Crystal  Symmetry  Functional  Density ρ [g/cm^3]
SrRhBi₂  P4/nmm, no. 129  r2SCAN+rVV10  9.15